First-principles data

the cleavage of the Ge-H bond in GeH(GeH3)2-H (Ge cluster model) by aqueous OH⁻ (4 added explicit waters, c(etchant) = 1 mol/L, direct no-adduct path instead of the lowest path located) was studied in ωB97M-V/SMD//B3LYP-D4 (remark: this method missed its lab check; ωB97M-V's barriers for Ge and SiGe are far above those from measured etch rates), where its Δ‡G at 25 °C (greatest increase from the reactants or any preceding local minimum) equals 133.2 kJ/mol.
Within ωB97M-V/C-PCM//B3LYP-D4, the aqueous cleavage of the Si-Si bond of SiH2(OH)-SiH2PH2 (a cluster model of phosphorus-doped silicon) by HF2⁻ (3 additional explicit water molecules, 1 M etchant, associative pathway, not the lowest path found) (remark: this method missed its lab check) is found to have a Δ‡G at 25 °C (greatest increase from the reactants or any preceding local minimum) of 60.5 kJ/mol.